Simulation summary

Task: estimate the RPBE on rescaled rev-vdW-DF2 geometries result for the Mo_Al defect 2.5 Å beneath the Al/Sc-terminated (111) surface of Al₃Sc (remark: the same calculation in rev-vdW-DF2 missed its lab check on pure metals).
Answer: substitution energy (Mo taken from solid Mo, Al returned to solid Al) 0.91 eV and segregation energy (from the like site 4.9 Å deep, negative if this site is favored) -0.06 eV

Q: What does r²SCAN give for a Zn atom (bonded to 4 O; 3.23 Å from the defect) at an O vacancy holding one H (charge +1; as H on metal; the missing O was bonded to 2 In and 1 Ga; nearest metals Ga at 1.8 Å, In at 2.3 Å, In at 2.4 Å, Ga at 3.3 Å and Zn at 3.4 Å) in a-InGaZnO₄ at a low density of 4.75 g/cm³ (remark: not checked against measurements; a learned potential made the glass; without the cell's charged background, about 0.2 eV higher per unit of positive charge; with the core hole its sign may differ)?
A: The initial-state Zn 1s binding-energy shift (relative to its element's mean in the defect-free film) is -0.17 eV and the initial-state Zn 1s binding-energy shift (relative to the same atom without the defect) is 0.06 eV.

Q: What does r2SCAN ΔSCF on HSE06 geometries give for a Si atom (bonded to 3 Si at 2.30 to 2.41 Å; 0.0 Å from the defect's centre; 1.0 Å into the Si from the interface) at a Si dangling bond (backed by three Si, a centre of the Pb family) (charge -1; 1.0 Å into the Si from the interface) in a stack of nitrided SiO₂/Si(001) (remark: atoms' shifts narrowly missed their lab check; one small model of the interface; the frozen core made Si's shifts 12% too large in test molecules)?
A: The core-level Si 2p binding-energy shift (relative to the mean line inside the Si without the defect) is -1.28 eV.

Task: estimate the scalar-relativistic MP2 result for the isolated neutral Ar–Cd diatomic system (lowest state found, E(AB) − E(A) − E(B)) (remark: not checked against measurements).
Answer: interaction energy (0.8 Å apart) 326.0 eV, interaction energy (0.9 Å apart) 203.0 eV, interaction energy (1 Å apart) 132.0 eV, interaction energy (1.1 Å apart) 88.70 eV, interaction energy (1.2 Å apart) 60.74 eV and interaction energy (1.3 Å apart) 41.95 eV